Computed values

compound; symmetry; case; functional; remark; result
cubic yttrium(III) oxide; Ia-3; H–H defect pair (H_i–H_i), charge 0, atom: Y with 6 O at 2.18 to 2.64 Å, 3.6 Å from the defect; r2SCAN meta-GGA; -; "ground-state Bader charge of Y 2.20 e; change in Y Bader charge relative to the perfect crystal 0.00 e"
gas-phase dissociative ionization e⁻ + CuCl(NMe3) → Cu(NMe3) + Cl⁺ + 2 e⁻; -; -; r2SCAN-D4//ωB97X-D3(BJ); not checked against measurements; minimum energy thermochemically required for the reaction at 0 K 18.06 eV